Simulation summary

When CdZnTe₂(110) contacted by Cd is calculated with DFT (r2SCAN), the specific interface energy γi is 0.487 J m⁻².
When Ca2 O4 Sn1 (space group Pbam) is calculated with HSE06 with spin-orbit coupling where it matters, over all directions, the me* is 0.39 mₑ.
We ran r2SCAN+rVV10 on cubic CaTe(100)/hexagonal MoS₂(0001) and found that its work of separation per unit area is 0.316 J m⁻², its shortest distance across the interface is 3.44 Å and its potential step due to the interface dipole is -0.197 eV.
When InAsSb (Sb fraction 0.1875)/InAs, coherently strained to (001)-oriented InAs is calculated with HSE06 + SOC, the Ec(InAs) - Ec(InAs₀.₈₁₂₅Sb₀.₁₈₇₅) is -0.0530 eV, the Ev(InAs₀.₈₁₂₅Sb₀.₁₈₇₅) - Ev(InAs) is 0.241 eV, the theoretical energy gap of InAs₀.₈₁₂₅Sb₀.₁₈₇₅ is 0.112 eV and the theoretical energy gap of InAs is 0.300 eV.